B20 CrGe (P213): calculated and measured properties

### Lattice constant a
| source | value | notes |
|---|---|---|
| GGA-PBEsol | 4.7 Å | calculated |
| measured | 4.789 Å | FeSi type (B20) |
| measured | 4.78 Å | FeSi type |